DFT results

1. otherwise clean GaSb(110) surface, reaction Cl* + H* → HCl(g) (recombinative desorption) at two bonded surface atoms (Ga-Cl and Sb-H), surface cell area 1.58 nm²: rev-vdW-DF2//r²SCAN+rVV10 (remark: not checked against measurements) ΔE to the non-interacting products (reaction energy) 0.96 eV, ΔE_rxn (adsorbed products, before desorption) 0.73 eV, energy required to desorb the gaseous product 0.23 eV
2. hexagonal La2O3 (P-3m1, No. 164), Sr at the La position paired with an O vacancy (SrLa–VO), charge 0, spin 1/2, on the O site with 6 La at a mean 2.73 Å, about Cs symmetry, nucleus: La with 6 O at 2.30 to 2.76 Å, 3.93 Å from the atom with the most spin, mean of 2 alike: PBEsol on HSE06 geometries (remark: the isotropic part lacks core polarization) ¹³⁹La isotropic hyperfine coupling constant 162 MHz, ¹³⁹La dipolar hyperfine term A_dip (A∥ = A_iso + 2A_dip) 21.3 MHz